PET-OMat-S (machine-learned potential) gives Y2Sc3N5 (space group R-3m) a minimum optical phonon frequency ω_min at the Γ point (imaginary modes negative) of 105.2 cm⁻¹. PET-OMat-S (machine-learned potential) predicts that a two-dimensional structure of carbon (C) has a minimum optical phonon frequency ω_min at the Γ point (imaginary modes negative) of 865.9 cm⁻¹. PBEsol gives a two-dimensional structure of MnBi2Te4 a minimum optical phonon frequency ω_min at the Γ point (imaginary modes negative) of 26.33 cm⁻¹. PBEsol gives VRh3 (space group Pm-3m) a minimum optical phonon frequency ω_min at the Γ point (imaginary modes negative) of 134.0 cm⁻¹. PBEsol predicts that magnesium silicon arsenide (MgSiAs2) (space group Pna21) has a minimum optical phonon frequency ω_min at the Γ point (imaginary modes negative) of 56.13 cm⁻¹, an ε∞ (isotropic average) of 10.18 and a n∞ (orientational average) of 3.190. PBE predicts that MgHgF4 (space group Cmmm) (+1.6% biaxial strain in the (100) plane) (remark: doubtful) has a minimum optical phonon frequency ω_min at the Γ point (imaginary modes negative) of 54.24 cm⁻¹. PET-MAD-S 1.6 (machine-learned potential) gives BaCd2PAs (space group P4mm) a minimum optical phonon frequency ω_min at the Γ point (imaginary modes negative) of 52.06 cm⁻¹. PBE predicts that SnSi2 (space group I-4m2) has a minimum optical phonon frequency ω_min at the Γ point (imaginary modes negative) of 65.59 cm⁻¹. PBE+D3(BJ) gives CaIn2Si2 (space group P4mm) a minimum optical phonon frequency ω_min at the Γ point (imaginary modes negative) of 36.65 cm⁻¹. PET-MAD-S 1.6 (machine-learned potential) gives InBSb2 (space group R3m) a minimum optical phonon frequency ω_min at the Γ point (imaginary modes negative) of 50.61 cm⁻¹. LDA predicts that a two-dimensional structure of WSeTe (+4.8% biaxial strain in its plane) has a minimum optical phonon frequency ω_min at the Γ point (imaginary modes negative) of 138.8 cm⁻¹. SevenNet-0 (machine-learned potential) gives MgZn3Se4 (space group Pm-3m) a minimum optical phonon frequency ω_min at the Γ point (imaginary modes negative) of 25.78 cm⁻¹. PET-OMAD-S (machine-learned potential) predicts that Pb3S2Se (space group I4/mmm) has a minimum optical phonon frequency ω_min at the Γ point (imaginary modes negative) of 25.29 cm⁻¹. LDA gives 2H-silver indium oxide (-1% biaxial strain in the (0001) plane) a minimum optical phonon frequency ω_min at the Γ point (imaginary modes negative) of 17.28 cm⁻¹. PBEsol gives PbZrO3 (space group Amm2) (at 6 GPa) a minimum optical phonon frequency ω_min at the Γ point (imaginary modes negative) of -68.15 cm⁻¹. PET-OMat-S (machine-learned potential) gives CoGa2 (space group P4/mmm) (on the lattice of AgGa2) a minimum optical phonon frequency ω_min at the Γ point (imaginary modes negative) of 87.73 cm⁻¹. PET-OMat-S (machine-learned potential) gives Al2PAs (space group R3m) a minimum optical phonon frequency ω_min at the Γ point (imaginary modes negative) of 86.56 cm⁻¹. MACE-MPA-0 (machine-learned potential) gives Co5AgCu2 (space group Pm) a minimum optical phonon frequency ω_min at the Γ point (imaginary modes negative) of 77.50 cm⁻¹. SevenNet-l3i5 (machine-learned potential) gives SiGe3 (space group P-4m2) (+2.4% biaxial strain in the (001) plane) a minimum optical phonon frequency ω_min at the Γ point (imaginary modes negative) of 102.8 cm⁻¹. PBE+D3(BJ) gives SrSnSe3 (space group P63/mmc) a minimum optical phonon frequency ω_min at the Γ point (imaginary modes negative) of -77.56 cm⁻¹. PBEsol gives ZnPbAl (space group P4mm) a minimum optical phonon frequency ω_min at the Γ point (imaginary modes negative) of 27.12 cm⁻¹. SevenNet-0 (machine-learned potential) gives Li2NbPO6 (space group R3) a minimum optical phonon frequency ω_min at the Γ point (imaginary modes negative) of 55.71 cm⁻¹. PBE+D3(BJ) predicts that Ga2TeSe (space group P-6m2) has a minimum optical phonon frequency ω_min at the Γ point (imaginary modes negative) of 18.34 cm⁻¹. PBEsol gives In2Ge2O7 (space group Fd-3m) (at 3 GPa) a minimum optical phonon frequency ω_min at the Γ point (imaginary modes negative) of 63.56 cm⁻¹, an ε∞ (isotropic average) of 4.685, a n∞ (orientational average) of 2.164 and a signed birefringence (nε − nω) of 0.000.